amorphous InGaZnO4 of low density (4.75 g/cm³), 96 O atoms, defect-free, quenched sample 2
functional: r2SCAN with semicore states
remark: such values missed their lab check; a learned potential made the glass
mean size of the quadrupole coupling C_Q of ¹⁷O (over all): 4.35 MHz
mean size of the quadrupole coupling C_Q of ¹⁷O (over the 73 bonded to 3 metals): 4.89 MHz
mean size of the quadrupole coupling C_Q of ¹⁷O (over the 23 bonded to 4 metals): 2.65 MHz